| formula | space group | case | method | remark | solution energy (against bulk Cr and bulk Al) [eV] |
|---|---|---|---|---|---|
| Al₃Sc | #221 | chromium-for-aluminum substitution | RPBE on r2SCAN geometries | not checked against measurements | 0.83 |